Simulation summary

Within r²SCAN and r²SCAN+rVV10, orthorhombic K2GeAs2 [Ibam] is found to have an electronic permittivity of 6.12, an ionic permittivity of 4.29, a refractive index of 2.47, a birefringence of 0.661, a reflectance below the gap of 0.180 and an electronic polarisability of 22.7 Å³ per formula unit.
PbO [Pmn21] was studied in r²SCAN (remark: signs depend on the cell's orientation), where its second-harmonic coefficient (d33) equals 12.0 pm/V, its second-harmonic coefficient (d31) equals -6.38 pm/V and its second-harmonic coefficient (d32) equals 4.29 pm/V.